According to r2SCAN, Sc3Ru3As2P (P-62m) has a reflectance (450 nm) of 47 %, a reflectance (550 nm) of 46 %, a reflectance (633 nm) of 47 % and a reflectance (650 nm) of 47 %.